Calculated properties

| crystal | space group | system | theory | theoretical band gap [eV] |
|---|---|---|---|---|
| HfSn₂Se₆ | R3̄, No. 148 | uniaxial strain ε = +1.2% along [112̄0] | BEEF-vdW | 0.33 |
| KNaBa2Br6 | R3 | -1.5% biaxial strain in the (0001) plane | HISS | 6.28 |
| ScGa₂AlN₄ | P2/m, No. 10 | cell parameters taken from ScIn₂AlN₄ | DFT (r2SCAN) | 1.26 |
| Pb₂SiGe₃ | Imm2, No. 44 | - | DFT (r2SCAN) | 0.00 |